Computed values

a 2-atom Co cluster on bare wurtzite ZnO(10-10), lowest form found, unreacted with the surface by r²SCAN+rVV10 (remark: this method missed its lab check; rests on an intact structure that is metastable against reacting with the surface; the reference is hcp Co, though this method puts fcc lower) → energy per atom relative to the bulk metal 1.99 eV
supported 2-atom Rh cluster on hydroxylated m-HfO2(-111) bearing 2.3 terminal and 2.3 bridging OH groups per square nanometre, lowest-energy geometry found, no chemical reaction with the support by r²SCAN+rVV10 (remark: this method missed its lab check; rests on an intact structure that is metastable against reacting with the surface) → energy per atom relative to the bulk metal 2.72 eV, binding energy per atom against free atoms (positive if bound) 3.07 eV
Ru_3 cluster on monolayer MoTe2, lowest-energy geometry found, no chemical reaction with the support by PBEsol (remark: the same calculation in r2SCAN+rVV10 missed its lab check; rests on an intact structure that is metastable against reacting with the surface) → energy per atom relative to the bulk metal 3.37 eV, binding energy per atom against free atoms (positive if bound) 4.39 eV
3-atom Fe cluster on the clean buckled-dimer Si(100)-p(2×2) surface, lowest-energy geometry found, no chemical reaction with the support by r²SCAN+rVV10 (remark: this method missed its lab check; may include a change of the surface itself; an atom lies within the surface; rests on an intact structure that is metastable against reacting with the surface; the flat form isn't level) → energy per atom relative to the bulk metal 0.95 eV, binding energy per atom against free atoms (positive if bound) 3.94 eV
Nb4 on S-deficient monolayer MoS2 (freestanding, one S vacancy per 16 top S sites), lowest-energy geometry found, no chemical reaction with the support by PBEsol (remark: the same calculation in r2SCAN+rVV10 missed its lab check; rests on an intact structure that is metastable against reacting with the surface; the flat form isn't level) → energy per atom relative to the bulk metal 1.82 eV